With r2SCAN, we obtain for a (110)-oriented surface of NbMnCo₄ (space group #216) (slab: large) a r²SCAN ΔE_ads(O) of -1.746 eV. With r2SCAN, we obtain for a (111̄)-oriented surface of TcAl₄ (space group #8) a r²SCAN ΔE_ads(O) of -2.192 eV. Calculations on the (110) surface of TaW (space group Fd-3m) with r2SCAN yield a r²SCAN ΔE_ads(O) of -2.383 eV. With r2SCAN, we obtain for the (010) surface of MnFe4Ga (space group P-1) a r²SCAN ΔE_ads(O) of -1.07 eV, a r²SCAN ΔE_ads(C) of 1.72 eV and a r²SCAN adsorption energy difference ΔE_C* − ΔE_O* of 2.788 eV.